DFT (LDA) predicts that a 2D slab of GeSnSe4 has a lowest zone-centre optic mode frequency (negative when imaginary) of 64.72 1/cm. GFN1-xTB (tight binding) gives B6P5As in Cm, #8 a lowest zone-centre optic mode frequency (negative when imaginary) of 162.1 1/cm. MACE-MPA-0 (machine-learned potential) gives Ba2ZrSnO6 in P4/mmm, #123 a bulk modulus B of 139 GPa. PBEsol+D3(BJ) predicts that K2SnAs2 in Ibam, #72 has a harmonic mean of the directional hole effective masses of 1.299 m0.